The band of the symmetric Si-Cl stretch of Cl bonded to Si (one mode per cell) at the reacting site after the step O-H* + SiCl4 → O-SiCl3* + HCl on amorphous SiO2 surface model (OH coverage = 4.1 nm⁻²) (cell area 1.5 nm²) was studied in rev-vdW-DF2 (remark: such values missed their lab check in r2SCAN+rVV10; one small patch, and a learned potential made the glass; the product may have lower forms; less sure, as it couples to atoms that were held), where its vibrational frequency in the harmonic approximation equals 434 1/cm.